Task: estimate the DFT (LDA) result for intermetallic FeCoNi2 (Fm-3m, No. 225).
Answer: total magnetic moment per atom 1.33 μB/atom

Q: What does DFT-PBE give for lithium vanadium niobium oxide (Li2V3NbO8) (R-3m, No. 166)?
A: The total magnetic moment per atom is 0.40 μB/atom.

Task: estimate the revPBE result for Ti2VWMn4 (R-3m).
Answer: total magnetic moment per atom 0.07 μB/atom

Task: estimate the PBEsol+U result for chromium difluoride (CrF2) (P21/c, No. 14) (uniaxial strain ∥ [100]: +2.25%).
Answer: total magnetic moment per atom 1.33 μB/atom

Q: What does DFT-r2SCAN give for MgCo3Zn4O8 (P3m1)?
A: The total magnetic moment per atom is 0.19 μB/atom.

Task: estimate the AM05 result for CuNi2O4 (Fd-3m).
Answer: total magnetic moment per atom 0.00 μB/atom

Q: What does PBE+U give for calcium copper chromium fluoride (CaCuCrF6) (P-31c, No. 163)?
A: The total magnetic moment per atom is 0.33 μB/atom.

Q: What does PBE+U give for Co3AsO7 (R3m, No. 160)?
A: The total magnetic moment per atom is 0.00 μB/atom.

Q: What does DFT-PBEsol give for copper nickel manganese oxide (CuNiMn4O8) (F-43m, No. 216)?
A: The total magnetic moment per atom is 0.73 μB/atom.

Task: estimate the DFT-PBEsol result for NaLaRu2O6 (P4/mmm).
Answer: total magnetic moment per atom 0.06 μB/atom

Task: estimate the DFT-PBE result for vanadium hafnium sulfide (VHfS4) (P2/m, No. 10).
Answer: total magnetic moment per atom 0.17 μB/atom

Task: estimate the DFT-PBEsol result for Heusler MnPd2Al (Fm-3m, No. 225).
Answer: total magnetic moment per atom 1.01 μB/atom

Q: What does DFT-PBE give for intermetallic MnFeNi6 (P4/mmm, No. 123) (under biaxial strain of +1% in the (001) plane)?
A: The total magnetic moment per atom is 1.25 μB/atom.

Q: What does DFT-PBEsol give for a sheet of VSnSe3S (+1.6% biaxial strain in its plane)?
A: The total magnetic moment per atom is 0.12 μB/atom.

Task: estimate the DFT-PBE result for Bh CoPt (P-6m2, No. 187).
Answer: total magnetic moment per atom 1.11 μB/atom
Measurements on CoPt (L1_0, P4/mmm) find a saturation moment per atom of 0.95 μB (sample only partially ordered, neutron diffraction).

Task: estimate the PBE+U result for strontium vanadium ruthenium oxide (SrV2Ru2O9) (Cmc21, No. 36).
Answer: total magnetic moment per atom 0.03 μB/atom